[r²SCAN on r²SCAN+rVV10 geometries] slab model of the tetragonal Hf0.5Zr0.5O2 (001) surface (P42/nmc, free-standing, 6 cation layers), indexed on a 3.6 × 3.6 × 5.2 Å cell, Hf and Zr in alternate planes, with 1 × (O replaced by NH) on each face per 26 Å² cell (remark: not checked against measurements; the bare film is only metastable; it may have no barrier to the lower form; only metastable): substitution energy relative to the clean slab, per O replaced by NH, with NH3 as reactant and H2O as by-product (negative if exothermic) = 1.072 eV
[r²SCAN on r²SCAN+rVV10 geometries] slab model of the tetragonal HfO2 (112) surface (P42/nmc, free-standing, 8 cation layers), indexed on a 3.6 × 3.6 × 5.2 Å cell, with 2 H2O taken up on each face per 36 Å² cell (remark: the same calculation in r2SCAN+rVV10 missed its lab check; the bare film is only metastable; it may have no barrier to the lower form; only metastable): integral adsorption energy per H2O, starting from the uncovered film (negative for exothermic uptake) = -2.016 eV
[r²SCAN on r²SCAN+rVV10 geometries] unsupported (100) nanosheet comprising 6 cationic layers of orthorhombic Pbcn-ZrO2, indexed on a 5.0 × 5.6 × 5.2 Å cell, with 2 H2O taken up on each face per 29 Å² cell (remark: the same calculation in r2SCAN+rVV10 missed its lab check; the Pbcn crystal isn't quite a minimum; the bare film is only metastable): integral adsorption energy per H2O, starting from the uncovered film (negative for exothermic uptake) = -2.009 eV